First-principles data

MACE-MPA-0 (machine-learned potential) predicts that LuIr4Au [F-43m] has a heat of formation of -0.26 eV per atom.
LDA gives GeSe (germanium selenide) [#63] (remark: doubtful: it includes the strain energy of another functional's geometry) a heat of formation of -0.14 eV per atom. Experiment gives GeSe (Pnma) a formation enthalpy of -50.3 kJ/mol (298.15 K).
LDA gives TiNbCu [#129] (remark: doubtful: it includes the strain energy of another functional's geometry) a heat of formation of -0.08 eV per atom.
r2SCAN gives GaBAsSb [Pmm2] a heat of formation of 0.10 eV per atom.